Ge(GeH3)3-GeH3 germanium cluster model with its Ge-Ge bond oxidized by H2O2 and HF in aqueous solution, 3 extra waters included explicitly, relative to the preassociated etchant at 1 M, single-step oxidation path / LC-ωPBE-D3(BJ)/SMD//B3LYP-D4 (remark: this method missed its lab check) / G(reactant complex) − G(separated reactants) at 25 °C: 20.0 kJ/mol / ΔG‡ (separated-reactant reference), 2 Ge-O bonds form while Ge-Ge and O-O break and H transfers, 25 °C: 192.1 kJ/mol / G(product complex) − G(separated reactants) at 25 °C: -325.8 kJ/mol
aqueous reaction H3PO4 + H4O7Si4 (SMILES O[Si]12O[SiH]3O[SiH](O[SiH](O3)O1)O2) → H7O11PSi4 (SMILES O=P(O)(O)O[Si]1(O)O[SiH]2O[SiH](O)O[SiH](O2)O1), undissociated species, c = 1 mol/L, pure H2O as implicit solvent only / ωB97M-V/SMD//B3LYP-D4 (remark: checked against only a few measurements) / free-energy change ΔG from reactants to products at 25 °C: -49.3 kJ/mol / reaction energy (electronic, no ZPE or thermal corrections): -99.5 kJ/mol
bare (10-10) face of GaN, Mo atom (bonded to 6 C, and to Ga of the surface) of intact adsorbed Mo(CO)6, surface coverage 1.01 nm⁻² / r2SCAN on r2SCAN+rVV10 geometries / Q_Bader of Mo (ground state): 1.36 e / net Bader charge of the core-ionized molybdenum atom, core-hole charge included: 1.04 e / number of electrons gained by the adsorbate on core-hole formation from Bader analysis, which overestimates the charge transfer: 0.32
CoCl2(10-14), reaction Co* + Cl* + Hdmae(g) → Co(dmae)* + HCl(g) (dmae = 2-dimethylaminoethoxide) at a top Co atom (originally bonded to 5 Cl), in-plane supercell area: 1.49 nm2 / ωB97M-V//r2SCAN+rVV10 (remark: not checked against measurements) / reaction energy for uptake of the ligand: -0.69 eV